DFT results

| Formula | Symmetry | Case | Theory | Result |
|---|---|---|---|---|
| MnScN<sub>2</sub> | P-4b2, No. 117 | - | DFT-r2SCAN | ΔE<sub>f</sub> -1.37 eV/atom |
| Cr<sub>6</sub>Ga<sub>2</sub>GeCN<sub>2</sub> | Cmcm, No. 63 | - | DFT-r2SCAN | G-modulus 103 GPa; Young's modulus of elasticity 252 GPa |
| LaBiSbO<sub>6</sub> | P2<sub>1</sub>/c, No. 14 | - | r2SCAN+rVV10 | average volume per atom 14.7 Å³ per atom |
| B2O3 | Fdd2 | - | DFT-r2SCAN | magnetic moment per atom 0.00 μB per atom |
| WMoB | P4/mbm | - | DFT-r2SCAN | average volume per atom 12.2 Å³ per atom |
| La2SbO5 | P-1 | - | r2SCAN+rVV10 | ρ 6.37 g/cm³; energy above the lowest-energy combination of other phases 76 meV/atom; cohesive energy 6.17 eV/atom |
| AlSi<sub>2</sub>Bi | P1, No. 1 | - | r2SCAN+rVV10 | ΔE<sub>f</sub> 0.07 eV/atom |
| LaF | P321, No. 150 | - | r2SCAN+rVV10 | average volume per atom 21.1 Å³ per atom |
| VS | P63/mmc | - | PBEsol+DMFT at 600 K | spectral weight on magnetic ions normalised to the total at the poorer edge of the DMFT energy gap, assigned 0 if there is no gap or a broad band sets it 88 % |
| L12 Fe<sub>3</sub>Pt | Pm-3m, No. 221 | - | PBEsol+DMFT at 600 K with a fixed double counting, paramagnetic | DMFT spectral gap in the paramagnetic state 0.0 eV; largest instantaneous local magnetic moment along one axis from DMFT 2.63 μB; maximum single-axis long-lived local moment of the paramagnetic phase from DMFT 2.24 μB |
| CuZnMnGaO<sub>4</sub> | I-4, No. 82 | - | r2SCAN+U | ΔE<sub>f</sub> -1.65 eV/atom |
| TiNb<sub>2</sub>O<sub>4</sub> | Amm2, No. 38 | - | r2SCAN+U | magnetic moment per atom 0.00 μB per atom |
| MnTi<sub>2</sub>N<sub>2</sub> | P4/nmm, No. 129 | - | DFT-r2SCAN | ρ 5.75 g/cm³; energy above the lowest-energy combination of other phases 47 meV/atom; cohesive energy 5.94 eV/atom; density of states at the Fermi level 0.47 per eV per atom |
| Ga<sub>2</sub>V<sub>3</sub>S<sub>6</sub> | R32, No. 155 | - | rev-vdW-DF2 | average volume per atom 18.2 Å³ per atom |
| CaRuO<sub>5</sub> | P2<sub>1</sub>/c, No. 14 | - | DFT-r2SCAN | ρ 3.63 g/cm³; energy above the lowest-energy combination of other phases 96 meV/atom; cohesive energy 4.69 eV/atom |
| NbO(PO<sub>4</sub>) | I-4m2, No. 119 | (100) surface plane | DFT-r2SCAN | surface formation energy 1.25 J m⁻² |
| K<sub>2</sub>SnSi<sub>3</sub>O<sub>9</sub> | R3, No. 146 | - | an optimally tuned hybrid (PBE-based, with a spin-orbit correction) | theoretical band gap indirectness (E<sub>dir</sub> − E<sub>g</sub>) from the optimally tuned hybrid 0.06 eV |
| V<sub>3</sub>Fe<sub>5</sub>Zn<sub>2</sub> | R-3m, No. 166 | - | DFT-r2SCAN | ΔE<sub>f</sub> 0.00 eV/atom |
| BaLa3Y2ScHfO12 | P21 | - | DFT-HSE06 | theoretical bandgap 6.01 eV |
| MnB<sub>4</sub> | Pnnm, No. 58 | - | DFT-r2SCAN | G-modulus 263.3 GPa; Young's modulus of elasticity 601 GPa |
| AgZn<sub>2</sub>InSe<sub>4</sub> | R3m, No. 160 | - | r2SCAN+rVV10 | G-modulus 20 GPa; Young's modulus of elasticity 54 GPa |
| Cm6NiSb2 | P-62m | - | DFT-r2SCAN | average volume per atom 28.1 Å³ per atom |
| WMo<sub>3</sub>N<sub>6</sub> | P6<sub>3</sub>/mcm, No. 193 | - | DFT-r2SCAN | average volume per atom 10.7 Å³ per atom |
| MgB12H9 | C2/m | - | DFT-HSE06 | theoretical bandgap 5.24 eV |